DFT results

- ordered Sn0.125Ge0.625Si0.25 in Pmm2, #25: DFT (PBEsol) computed VBM–CBM gap 0.0 eV